{"compound": "tetragonal AgCu2SbTe4", "space_group": "I-42m", "system": "neutral missing Sb atom (VSb), cell size N_atoms = 40", "method": "DFT (LDA)", "electronic DOS in a window of about ±0.4 eV centered on the Fermi energy [states/eV per atom]": 0.518}
{"compound": "cubic Ti3In", "space_group": "Pm-3n", "system": "neutral missing In atom (VIn), cell size N_atoms = 32", "method": "DFT-r2SCAN", "electronic DOS in a window of about ±0.4 eV centered on the Fermi energy [states/eV per atom]": 1.377}
{"compound": "tetragonal Cr3Mn4", "space_group": "I4/mmm", "method": "rev-vdW-DF2", "remark": "doubtful: it includes the strain energy of another functional's geometry", "heat of formation [eV/atom]": 0.03}
{"compound": "AgAl3", "space_group": "Pmmn", "system": "(100) surface, 4.4 Å film", "method": "DFT-r2SCAN", "electronic DOS in a window of about ±0.2 eV centered on the Fermi energy [states/eV per atom]": 0.406}
{"compound": "orthorhombic ScHfNi", "space_group": "Pnma", "system": "(0 0 1) slab, film 7.6 angstroms in thickness", "method": "DFT-HSE06", "electronic DOS in a window of about ±0.2 eV centered on the Fermi energy [states/eV per atom]": 0.554}
{"compound": "ScIrCoIn", "space_group": "F-43m", "system": "(110) surface, 8.9 Å film", "method": "DFT-PBEsol", "surface formation energy [J/m^2]": 1.73}
{"compound": "tetragonal Sr2MgAu4Si3", "space_group": "P-4m2", "system": "Ni atom occupying a Si lattice site (NiSi) (4-fold site), site fraction 1/12", "method": "DFT-PBEsol", "remark": "doubtful", "substitution energy [eV]": 1.33}
{"compound": "Cu3N", "space_group": "Pm-3m", "system": "V substituting for Cu, 1 in 24", "method": "DFT-PBEsol", "remark": "doubtful: the moment doesn't fit the electron count, so bands are partly filled on this k-mesh", "M_tot per cell [Bohr magnetons]": 2.386, "largest atomic spin magnetic moment [Bohr magnetons]": 1.399}